Simulation summary

We ran r2SCAN+rVV10 on an YNiBi(110)/AgGaTe<sub>2</sub>(101) stack and found that its work of separation is 1.28 J/m², its shortest distance across is 2.57 Å and its interface dipole is -0.73 eV.

We ran DFT (r2SCAN) on the ZrNi<sub>3</sub>/SiGe(110) metal-semiconductor junction and found that its interface energy is 0.35 J/m².

When a Sr<sub>2</sub>TiO<sub>4</sub>(001)/Th<sub>3</sub>P<sub>4</sub>(100) junction is calculated with r2SCAN+rVV10 with HSE06 band edges, the valence offset (film less substrate) is -3.06 eV and the conduction offset (film less substrate) is -0.07 eV.

When the Pt<sub>2</sub>Si/InGaP<sub>2</sub>(110) metal-semiconductor junction is calculated with DFT (r2SCAN), the interface energy is 0.68 J/m².

When R-3m Bi(01-12) on Fm-3m MgO(100) is calculated with r2SCAN+rVV10 with HSE06 band edges (remark: this method failed a lab check: a barrier's change between two metals on one substrate), the electron barrier is 4.25 eV and the hole barrier is 2.44 eV.

When substitutional B on the Si site at the Er<sub>3</sub>Si<sub>5</sub>(11-21)/Si(001) interface (0.42×10¹⁴ per cm²) is calculated with DFT (r2SCAN) (remark: another sort of site lies lower; an idealized interface; this method failed its lab check), the segregation energy (from the interior of Si) is -0.54 eV, the segregation energy (from the interior of Er3Si5) is 0.04 eV and the shift of the electron barrier (doped less clean) is 0.00 eV.

When Ni(111) on La-terminated X1 oxyorthosilicate-structured La<sub>2</sub>SiO<sub>5</sub>(010) is calculated with r2SCAN+rVV10 with HSE06 band edges, the electron barrier is 2.45 eV.

We ran hybrid DFT (HSE06) on Y in place of Mo at the interface of MoSi2(110) on Si(001) (1.12×10¹⁴ per cm²) (remark: another sort of site lies lower; an idealized interface; the same calculation in r2SCAN failed its lab check) and found that its electron barrier is 0.61 eV and its hole barrier is 0.54 eV.

When Ag(001) on C(111) (diamond type) is calculated with r2SCAN+rVV10 with HSE06 band edges, the electron barrier is 3.69 eV.

We ran r2SCAN+rVV10 on Pt(111) on monoclinic tungsten trioxide-structured WO<sub>3</sub>(010) (remark: this method failed a lab check: a work of adhesion's change between two substrates) and found that its work of separation is 0.61 J/m², its work of adhesion (at most twice the metal's surface energy) is 0.61 J/m² and its contact angle is 135 degrees.

We ran DFT (r2SCAN) on the a-GaTbO<sub>3</sub>/1L WSe<sub>2</sub> interface (remark: a learned potential made the glass; this method failed its lab check) and found that its insulator density is 6.681 g/cm³ and its insulator's optical permittivity is 3.603.

When a Mg<sub>0.9375</sub>Zn<sub>0.0625</sub>S/Zn<sub>0.875</sub>Cd<sub>0.125</sub>S<sub>0.3125</sub>Se<sub>0.6875</sub> heterostructure (substrate: ZnSe(001)) is calculated with HSE06+SOC, the electron barrier from the first layer into the second is -0.626 eV, the hole barrier from the first layer into the second is -1.430 eV, the theoretical first layer's gap is 4.385 eV and the theoretical second layer's gap is 2.329 eV.

We ran r2SCAN+rVV10 on a La<sub>2</sub>SiO<sub>5</sub>(010)/Mo(100) stack (remark: an idealized interface; this method failed its lab check) and found that its inverse interface capacitance with relaxed ions is -0.4 m²/F and its added equivalent oxide thickness with relaxed ions is -0.2 Å.

When the a-Al<sub>0.8</sub>In<sub>0.2</sub>O<sub>1.5</sub>/GaN interface is calculated with dielectric-dependent PBE0 (remark: a learned potential made the glass), the theoretical insulator gap is 5.574 eV.

When LaSi2 on BP(110) is calculated with r2SCAN with HSE06 band edges (remark: this method failed a lab check: a barrier's change between two contacts on one III–V crystal; this method failed a lab check: a barrier's change between two nitrides or other such compounds on Si or Ge), the electron barrier is 1.46 eV and the hole barrier is 0.49 eV.

When the 2D heterostructure BiTeBr/MoTe<sub>2</sub> is calculated with r2SCAN+rVV10 (remark: unreliable, as it has next to no gap), the binding energy is 12.75 meV/Å², the spacing is 3.635 Å and the interface dipole is 0.093 eV.